neutral Ar atom interacting with a neutral Ta atom in vacuum, lowest electronic state found, spin-unrestricted; scalar-relativistic r2SCAN; expectation value of S² (3.5 Å apart): 3.79
neutral Ga atom interacting with a neutral Tl atom in vacuum, lowest electronic state found, spin-unrestricted; scalar-relativistic r2SCAN; expectation value of S² (0.35 Å apart): 2.82; expectation value of S² (0.4 Å apart): 2.06; expectation value of S² (0.45 Å apart): 0.00; expectation value of S² (0.5 Å apart): 0.00; expectation value of S² (0.6 Å apart): 0.00; expectation value of S² (0.7 Å apart): 0.00
an isolated pair of neutral Kr and I atoms, lowest electronic state found, spin-unrestricted; scalar-relativistic r2SCAN; expectation value of S² (0.7 Å apart): 0.75; expectation value of S² (0.8 Å apart): 0.75; expectation value of S² (0.9 Å apart): 0.75; expectation value of S² (1 Å apart): 0.75; expectation value of S² (1.1 Å apart): 0.75; expectation value of S² (1.2 Å apart): 0.75
an isolated pair of neutral He and Li atoms, lowest electronic state found, spin-unrestricted; scalar-relativistic r2SCAN; expectation value of S² (0.25 Å apart): 0.75; expectation value of S² (0.3 Å apart): 0.75; expectation value of S² (0.35 Å apart): 0.75; expectation value of S² (0.4 Å apart): 0.75; expectation value of S² (0.45 Å apart): 0.75; expectation value of S² (0.5 Å apart): 0.75
neutral Cr atom interacting with a neutral Sr atom in vacuum, lowest electronic state found, spin-unrestricted; scalar-relativistic r2SCAN; expectation value of S² (0.6 Å apart): 0.00; expectation value of S² (0.7 Å apart): 0.00; expectation value of S² (0.8 Å apart): 0.00; expectation value of S² (0.9 Å apart): 0.00; expectation value of S² (1 Å apart): 2.00; expectation value of S² (1.1 Å apart): 2.00
an isolated pair of neutral B and Ag atoms, lowest electronic state found, spin-unrestricted; scalar-relativistic r2SCAN; expectation value of S² (0.4 Å apart): 2.04; expectation value of S² (0.45 Å apart): 2.04; expectation value of S² (0.5 Å apart): 2.04; expectation value of S² (0.6 Å apart): 2.01; expectation value of S² (0.7 Å apart): 0.00; expectation value of S² (0.8 Å apart): 0.00
isolated neutral Cd–Cd diatomic system, lowest electronic state found, spin-unrestricted; scalar-relativistic r2SCAN; expectation value of S² (1.4 Å apart): 2.01; expectation value of S² (1.5 Å apart): 2.01; expectation value of S² (1.6 Å apart): 0.00; expectation value of S² (1.8 Å apart): 0.00; expectation value of S² (2 Å apart): 0.00; expectation value of S² (2.2 Å apart): 0.00
neutral Co atom interacting with a neutral Y atom in vacuum, lowest electronic state found, spin-unrestricted; scalar-relativistic r2SCAN; expectation value of S² (2 Å apart): 0.00
neutral Cu atom interacting with a neutral Xe atom in vacuum, lowest electronic state found, spin-unrestricted; scalar-relativistic r2SCAN; expectation value of S² (0.7 Å apart): 0.75; expectation value of S² (0.8 Å apart): 0.76; expectation value of S² (0.9 Å apart): 0.75; expectation value of S² (1 Å apart): 0.75; expectation value of S² (1.1 Å apart): 0.75; expectation value of S² (1.2 Å apart): 0.75
an isolated pair of neutral Be and Al atoms, lowest electronic state found, spin-unrestricted; scalar-relativistic r2SCAN; expectation value of S² (0.25 Å apart): 0.79; expectation value of S² (0.3 Å apart): 3.75; expectation value of S² (0.35 Å apart): 3.75; expectation value of S² (0.4 Å apart): 3.75; expectation value of S² (0.45 Å apart): 3.75; expectation value of S² (0.5 Å apart): 3.75
neutral Na atom interacting with a neutral Cd atom in vacuum, lowest electronic state found, spin-unrestricted; scalar-relativistic r2SCAN; expectation value of S² (1.1 Å apart): 0.80; expectation value of S² (1.2 Å apart): 0.77; expectation value of S² (1.3 Å apart): 0.76; expectation value of S² (1.4 Å apart): 0.76; expectation value of S² (1.5 Å apart): 0.76; expectation value of S² (1.6 Å apart): 0.76
neutral Ar atom interacting with a neutral Ag atom in vacuum, lowest electronic state found, spin-unrestricted; scalar-relativistic r2SCAN; expectation value of S² (1.2 Å apart): 0.75; expectation value of S² (1.3 Å apart): 0.75; expectation value of S² (1.4 Å apart): 0.75; expectation value of S² (1.5 Å apart): 0.75; expectation value of S² (1.6 Å apart): 0.75; expectation value of S² (1.8 Å apart): 0.75